Q: What does PBEsol give for Nb6BiSb (space group Pm-3) (remark: doubtful)?
A: The density of states within about 0.2 eV of the Fermi level is 0.446 states/eV per atom.

Q: What does PBE give for orthorhombic ordered NbAs₀.₅P₀.₅ (space group Imm2, No. 44) ((001) in-plane biaxial strain of +2%, no out-of-plane cell relaxation) (remark: doubtful)?
A: The density of states within about 0.2 eV of the Fermi level is 0.192 states/eV per atom.

Task: estimate the r2SCAN result for MgCu2-type Al₂Sr (space group Fd-3m, No. 227).
Answer: density of states within about 0.2 eV of the Fermi level 0.471 states/eV per atom

Q: What does PBE give for monoclinic PtSi₄Ti₃ (space group Pm, No. 6) (uniaxially strained by +1.5% along [010], zero transverse strain)?
A: The density of states within about 0.2 eV of the Fermi level is 0.650 states/eV per atom, the energy relative to the unstrained cell is 2.316 meV/atom and the uniaxial stress, positive in tension is 3.481 GPa.

Task: estimate the LDA result for Mn3ZnN (space group Pm-3m) (-3% biaxial strain in the (001) plane).
Answer: density of states within about 0.2 eV of the Fermi level 1.016 states/eV per atom, spin polarisation near the Fermi level 0.88 % and largest spin moment on one atom 1.064 μB
In experiments on unstrained Mn3ZnN (cubic, Pm-3m), the ordered moment is 1 μB (for Mn, 4.2 K, Mn II site).

Task: estimate the rVV10 result for tetragonal ferrous selenide (space group P4/nmm, No. 129) (with the lattice vectors of FeTe).
Answer: density of states within about 0.2 eV of the Fermi level 0.792 states/eV per atom and mean Fermi velocity 2.344 10⁵ m/s

Q: What does rSCAN give for monoclinic CGeSi₂ (space group Cm, No. 8) (biaxially strained by -2% in the (010) plane) (remark: doubtful: the k-mesh, or the interpolation on it, may be too coarse)?
A: The density of states within about 0.2 eV of the Fermi level is 0.151 states/eV per atom.

Q: What does LDA (VWN) give for orthorhombic Fe₇Mn (space group Cmmm, No. 65) (biaxially strained by -0.5% in the (010) plane)?
A: The density of states within about 0.2 eV of the Fermi level is 1.093 states/eV per atom, the spin polarisation near the Fermi level is 41.98 % and the largest spin moment on one atom is 2.120 μB.

Q: What does PBE give for monoclinic CoNiPt₂ (space group Cm, No. 8) (uniaxial strain ∥ [100]: -0.5%)?
A: The density of states within about 0.2 eV of the Fermi level is 1.164 states/eV per atom, the mean Fermi velocity is 2.860 10⁵ m/s, the spin polarisation near the Fermi level is -55.74 % and the largest spin moment on one atom is 1.867 μB.

Q: What does PBE give for hexagonal B₂Co₃Zr (space group P6/mmm, No. 191) (uniaxially strained by +2% along [11-20], zero transverse strain)?
A: The density of states within about 0.2 eV of the Fermi level is 0.574 states/eV per atom, the energy relative to the unstrained cell is 5.169 meV/atom and the uniaxial stress, positive in tension is 7.947 GPa.

Q: What does r2SCAN+SOC give for TaW6 (space group C2/m) (-3.6% biaxial strain in the (001) plane, other dimensions held) (remark: doubtful: the k-mesh, or the interpolation on it, may be too coarse)?
A: The density of states within about 0.2 eV of the Fermi level is 0.354 states/eV per atom.

Task: estimate the GFN1-xTB (tight binding) result for trigonal C₂Ge₂PbSi₃ (space group P3m1, No. 156) (P = 4 GPa).
Answer: density of states within about 0.2 eV of the Fermi level 0.236 states/eV per atom

Task: estimate the PBEsol result for rhombohedral ordered InTe₀.₅S₀.₅ (space group R-3m, No. 166) (P = 1 GPa).
Answer: density of states within about 0.2 eV of the Fermi level 0.458 states/eV per atom and mean Fermi velocity 7.712 10⁵ m/s

Q: What does SCAN give for orthorhombic CGe₂PbSi₂ (space group Imm2, No. 44) (with the lattice vectors of SnSi₂CGe₂)?
A: The density of states within about 0.2 eV of the Fermi level is 0.017 states/eV per atom.

Task: estimate the PBE result for trigonal Ge₂Si₃Sn (space group P3m1, No. 156) (biaxially strained by +1.2% in the (10-10) plane).
Answer: density of states within about 0.2 eV of the Fermi level 0.086 states/eV per atom, energy relative to the unstrained cell 2.892 meV/atom and mean in-plane stress, positive in tension 1.544 GPa

Task: estimate the PBEsol result for orthorhombic Ge₂PbSi (space group Pmm2, No. 25) (with the lattice vectors of SnSiGe₂) (remark: doubtful).
Answer: density of states within about 0.2 eV of the Fermi level 0.066 states/eV per atom

Task: estimate the r2SCAN+D3(BJ) result for tetragonal Cu₂FP (space group P-4m2, No. 115).
Answer: density of states within about 0.2 eV of the Fermi level 0.261 states/eV per atom and mean Fermi velocity 6.155 10⁵ m/s

Task: estimate the r2SCAN+D3(BJ) result for PtSTe (space group R3m) (remark: doubtful).
Answer: density of states within about 0.2 eV of the Fermi level 0.293 states/eV per atom

Task: estimate the PBE result for MnFe3 (space group Pm-3m) (+1.5% biaxial strain in the (001) plane, other dimensions held) (remark: doubtful).
Answer: density of states within about 0.2 eV of the Fermi level 1.734 states/eV per atom, mean Fermi velocity 2.578 10⁵ m/s, energy relative to the unstrained cell 9.718 meV/atom and mean in-plane stress, positive in tension 8.744 GPa

Q: What does PBEsol give for monoclinic ordered Hf₀.₅Ti₀.₅Si (space group P2₁/m, No. 11)?
A: The density of states within about 0.2 eV of the Fermi level is 0.274 states/eV per atom.

Task: estimate the LDA result for cubic germanium monoselenide (space group F-43m, No. 216).
Answer: density of states within about 0.2 eV of the Fermi level 0.213 states/eV per atom and mean Fermi velocity 3.731 10⁵ m/s

Task: estimate the PBE result for monoclinic C₄TaTi₂V (space group C2/m, No. 12) (biaxially strained by -4.5% in the (001) plane).
Answer: density of states within about 0.2 eV of the Fermi level 0.345 states/eV per atom

Q: What does PBEsol give for monoclinic Co₃IrRh₂ (space group Cm, No. 8) (shear strain of +2.25% between the [010] and [001] directions)?
A: The density of states within about 0.2 eV of the Fermi level is 1.349 states/eV per atom, the spin polarisation near the Fermi level is 8.58 %, the largest spin moment on one atom is 1.617 μB, the energy relative to the unstrained cell is 2.474 meV/atom and the shear stress is 2.872 GPa.

Q: What does PBE give for AgCuSn (space group P3m1) (on the lattice of AgCuAl)?
A: The density of states within about 0.2 eV of the Fermi level is 0.238 states/eV per atom.

Q: What does LDA give for cubic MnPd (space group Pm-3m, No. 221) (remark: not the ground state)?
A: The density of states within about 0.2 eV of the Fermi level is 0.647 states/eV per atom, the mean Fermi velocity is 5.314 10⁵ m/s, the elastic constant C11 is 153.4 GPa, the elastic constant C12 is 182.5 GPa, the elastic constant C44 is 102.2 GPa and the largest spin moment on one atom is 3.722 μB.
In experiments on MnPd (P4/mmm), the ordered moment is 4.4 μB (for Mn, neutron diffraction).

Q: What does optB88-vdW give for Li2AuSn (space group F-43m)?
A: The density of states within about 0.2 eV of the Fermi level is 0.262 states/eV per atom and the mean Fermi velocity is 10.25 10⁵ m/s.

Task: estimate the GFN1-xTB (tight binding) result for B4N3As (space group Pmm2) (on the lattice of B4N3P).
Answer: density of states within about 0.2 eV of the Fermi level 0.132 states/eV per atom

Q: What does PBE give for cubic Al₃NV (space group Pm-3m, No. 221) (with the lattice vectors of VFe₃N)?
A: The density of states within about 0.2 eV of the Fermi level is 0.800 states/eV per atom and the largest spin moment on one atom is 0.594 μB.

Q: What does revPBE give for hexagonal cobalt(II) selenide (space group P6₃/mmc, No. 194)?
A: The density of states within about 0.2 eV of the Fermi level is 0.993 states/eV per atom, the mean Fermi velocity is 3.108 10⁵ m/s and the spin polarisation near the Fermi level is 5.02 %.

Task: estimate the r2SCAN result for CsCl-type CaPd (space group Pm-3m, No. 221).
Answer: density of states within about 0.2 eV of the Fermi level 0.346 states/eV per atom

Task: estimate the AM05 result for orthorhombic ordered Cd₀.₅Mg₀.₅S₀.₇₅Te₀.₂₅ (space group Pmmm, No. 47) (P = 4 GPa).
Answer: density of states within about 0.2 eV of the Fermi level 0.078 states/eV per atom

Task: estimate the PBEsol result for tetragonal CuFeLi₂O₄ (space group I-4m2, No. 119) (uniaxial strain ∥ [001]: -1%).
Answer: density of states within about 0.2 eV of the Fermi level 0.555 states/eV per atom, spin polarisation near the Fermi level -23.74 %, largest spin moment on one atom 2.797 μB, energy relative to the unstrained cell 0.281 meV/atom and uniaxial stress, positive in tension -1.020 GPa